DFT results

We ran PBEsol on carbon at the Σ9 (114)[1-10] symmetric tilt grain boundary in bcc molybdenum (one solute per 0.84 nm² of boundary area) (remark: only its sign in r2SCAN was checked against measurements) and found that its free-surface minus interface segregation energy per solute atom (Rice-Wang, negative = embrittling), with the solute at its as-cleaved surface site is 0.59 eV.